Computed values

r2SCAN with HSE06's shift run on amorphous B59La23Ti18 oxide (remark: a learned potential made the glass) finished: calculated Tauc gap = 4.503 eV, refractive index at 633 nm = 1.879